First-principles data

| Crystal | Space group | System | Theory | Result |
|---|---|---|---|---|
| orthorhombic ReW3Si8 | No. 65 | - | DFT-r2SCAN | calculated band gap 0.00 eV |
| tetragonal ZnBeSi2As4 | No. 121 | neutral zinc vacancy defect | DFT-r2SCAN | vacancy-induced Δμ_tot 0.00 Bohr magnetons |